DFT results

PET-OMat-S (machine-learned potential) run on AuCu6 (space group R-3m), -0.5% uniaxial strain along [0001] finished: volume = 13 Å³ per atom
MACE-MPA-0 (machine-learned potential) run on PbSn (space group R-3m, no. 166) finished: volume = 30 Å³ per atom